First-principles data

1. TiTa2VS8 (space group P2/m), on the lattice of HfTa2VS8: rVV10 calculated band gap 0.00 eV
2. AgCu₂O₄ (space group Imma), (010) biaxial strain, ε∥ = -1.5%, ε⊥ = 0: PBEsol+DMFT calculated band gap 0.00 eV
3. ZrPd₂Ga (space group P6₃/mmc): HSE06 calculated band gap 0.00 eV
4. HfZr2Cu (space group P4/mmm): HSE06 calculated band gap 0.00 eV
5. Si₂C₃ (space group C2/m), +2% axial strain in the [100] direction: WC calculated band gap 1.06 eV
6. Mg7Se5Te2 (space group R3m): SCAN calculated band gap 2.16 eV
7. CrSnS₂ (space group R3̄m), magnetic ordering: UUD: PBEsol calculated band gap 0.00 eV
8. Na3NiO2 (space group P42/mnm): mBEEF calculated band gap 1.33 eV
9. NiSn (space group C2/m): BEEF-vdW calculated band gap 0.00 eV
10. Ga₆Se₅S (space group P3m1): N12-SX calculated band gap 1.97 eV
11. Mg8Ag6AlGa (space group I4/mmm): HISS calculated band gap 0.00 eV
12. MnTe2 (space group Pnnm): v2-sregTM calculated band gap 0.00 eV
13. MgCdBe₂S₄ (space group P3m1): HSE06 calculated band gap 3.25 eV
14. Ba₂Sc₃GaO₈ (space group P3): PBEsol calculated band gap 3.26 eV
15. AuCd₄ (space group I4/mmm): HSE06 (remark: doubtful: it relaxed to a cell whose proportions differ from the given one's by over 8%) calculated band gap 0.00 eV
16. AgRu₂Al₃In (space group Amm2), +3.6% equibiaxial strain in (001): HSE06 calculated band gap 0.00 eV
17. Ca8Pd5AuZn2 (space group Fmm2), Fmm2 order with 17% unlike pairs: r2SCAN calculated band gap 0.00 eV
18. LaIrPdSb₂ (space group P4/nmm): SCAN calculated band gap 0.00 eV
19. In₃Al₃P₂As₄ (space group P3m1): WC calculated band gap 0.46 eV
20. CuTiF₆ (space group Immm), in the CuZrF₆ lattice: optB88-vdW calculated band gap 0.00 eV
21. C₆H₁₀O₆ (space group C2), 4 GPa: GW (G0W0@HSE06) calculated band gap 8.07 eV
22. Na2ScTiO4 (space group P2/m), +2.4% biaxial strain in the (001) plane, other dimensions held: HSE06 calculated band gap 2.29 eV
23. Sn₂GeCdSe₄ (space group Pm), in the Sn₂GeZnSe₄ lattice: LDA calculated band gap 0.00 eV
24. Ca₅Mg₄Al (space group P4/mmm): M06-SX calculated band gap 0.00 eV
25. tetragonal Pt₂Si, +2% axial strain in the [110] direction: rMS-RPBEl calculated band gap 0.00 eV
26. Ba2CoNaN (space group P4/mmm): HSE06 calculated band gap 0.00 eV
27. MnCu₂Zn (space group P4/mmm), -0.5% equibiaxial strain in (001): BEEF-vdW calculated band gap 0.00 eV
28. Ag₂SiS₃ (space group P2₁/c), +3% axial strain in the [010] direction: HSE06 calculated band gap 2.54 eV
29. CsKGe₂As₂ (space group P3m1): r2SCAN calculated band gap 0.43 eV
30. SnClI (space group Pnma): optB88-vdW calculated band gap 2.35 eV
31. HgP₂ (space group P6₃/mmc), +1% equibiaxial strain in (0001): v2-sregTM calculated band gap 0.21 eV
32. Fe2Co5Ni (space group I4/mmm), -3% uniaxial strain along [001]: r2SCAN calculated band gap 0.00 eV